Calculated properties

Crystal & Symmetry & Case & Theory & Remark & Result \\
\hline
antiperovskite SnCo$_3$C & #221 & substitutional arsenic impurity at the tin site, 1 of 7 replaced & DFT-PBEsol & - & spin polarisation near the Fermi level -14.85 %; net spin moment of the cell 11.75 μB; largest spin moment on one atom 0.573 μB \\
OsNaOCl$_4$ & #12 & - & r2SCAN+D3(BJ) & doubtful & spin polarisation near the Fermi level -64.74 %; largest spin moment on one atom 0.667 μB \\
Ga$_4$Co$_2$Mn & #123 & neutral interstitial boron, 28-atom supercell & r2SCAN+rVV10 & doubtful: the run may have ended in a false, metastable or unconverged electronic or spin state & spin polarisation near the Fermi level -1.39 %; net spin moment of the cell 2.563 μB \\
V$_3$Zr$_4$N$_7$ & #160 & substitutional sulfur impurity at the nitrogen site (site 7 of 7), 14.3% S substitution & r2SCAN+rVV10 & - & spin polarisation near the Fermi level 49.38 %; largest spin moment on one atom 1.766 μB \\
Ru$_7$Ba$_2$O$_{18}$ & #2 & substitutional tin impurity at the ruthenium site (site 4 of 4), 1 of 7 replaced & DFT (r2SCAN) & doubtful: the cells may be in different spin or electronic states, so their differences needn't come from the stated change & spin polarisation near the Fermi level -26.06 %; net spin moment of the cell 4.006 μB \\
(11$\bar{2}$0)-oriented Cu$_2$CeLiP$_2$ surface & #164 & film thickness 5.9 Å & DFT-PBEsol & - & spin polarisation near the Fermi level 74.05 %; largest spin moment on one atom 0.782 μB \\
Co2FeSi & Fm-3m & - & DFT (r2SCAN) & doubtful & spin polarisation near the Fermi level -20.57 % \\
Ni2AuCu & I-4m2 & (100) surface, 5.5 Å film & DFT (r2SCAN) & doubtful & spin polarisation near the Fermi level -64.72 % \\
CrFeIr2 & Pmm2 & neutral Cr vacancy, 32-atom cell & DFT (r2SCAN) & doubtful & spin polarisation near the Fermi level 13.71 %; net spin moment of the cell 21.9 μB; largest spin moment on one atom 2.751 μB \\
L12 Ni$_3$Pt & #221 & - & OFR2 & doubtful: the average over energy may be far from the value at the Fermi level itself, and can even change the other way & spin polarisation near the Fermi level -55.06 % \\
Ga$_4$Eu & #139 & neutral gallium antisite on the europium site, 25-atom supercell & hybrid DFT (HSE06) & - & spin polarisation near the Fermi level 5.69 %; net spin moment of the cell 27.91 μB; largest spin moment on one atom 6.964 μB \\
GaCuHfSc & #216 & - & DFT (r2SCAN) & - & spin polarisation near the Fermi level -10.92 %; largest spin moment on one atom 0.296 μB \\